First-principles data

Compound	Space group	Case	Functional	Remark	Result
ZnGaAlO$_4$	Imma	-	G0W0+BSE	-	refractive index at 589 nm with excitons 1.881
Bi$_3$PS$_3$	P2$_1$/m	-	r2SCAN	-	calculated smallest direct gap 0.536 eV
Cd$_3$ZnS$_4$(11$\bar{2}$0)	R3m	6.0 Å film	HSE06	-	ionization potential 6.51 eV
U$_2$IrC$_2$	I4/mmm	neutral Ir antisite on the U site (Ir$_{\mathrm{U}}$), 25-atom cell, from the pure elements	SevenNet-0 (machine-learned potential)	-	formation energy 1.74 eV
InGa$_2$TeSe$_2$	Cm	-	rev-vdW-DF2	doubtful: the gap is so narrow that the bands may be inverted	mean electron effective mass 0.07 electron masses
Ti$_5$Rh$_4$Pt(110)	P4/mmm	8.2 Å film	PET-OMat-S (machine-learned potential)	-	surface energy 1.89 J/m²
Mg$_6$MnGa$_2$(10$\bar{1}$0)	P$\bar{6}$2m	20.8 Å film	r2SCAN	not the ground state	density of states within about 0.2 eV of the Fermi level 0.479 states/eV per atom; spin polarisation near the Fermi level -23.37 %; largest spin moment on one atom 4.195 μB
BaZnO2	Pna21	(100) surface, 9.5 Å film	HISS	-	calculated band gap 3.26 eV